Calculated properties

amorphous InGaZnO4, O atom (neighbours Ga at 2.04 Å (which has 5 O), In at 2.05 Å (5 O), In at 2.18 Å (6 O); 2.61 Å from the defect) at interstitial H (charge -1; as H on metal; nearest metals Zn at 1.7 Å, Zn at 1.7 Å, In at 2.6 Å, Ga at 3.3 Å and Zn at 3.3 Å) by r²SCAN ΔSCF (remark: not checked against measurements; a learned potential made the glass; usually not the lowest form at this charge; without the cell's charged background, about 0.2 eV higher per unit of positive charge) → core-electron binding energy shift ΔCEBE of O 1s from the O mean in the defect-free film -0.80 eV